Simulation summary

Compound; System; Functional; Remark; Relative stacking energy (AbBcA BaCcB set to zero) [meV per unit cell]; Interlayer spacing d (between the facing atomic planes) [Å]
bilayer of α-In2Se3-type In2S3 (fourfold side up) on α-In2Se3-type In2S3 (fourfold side down) in AbBcA AcBbA stacking; under +4% biaxial strain, stacking listed bottom to top, anions in uppercase; optB86b-vdW; not checked against measurements; 130.38; 3.719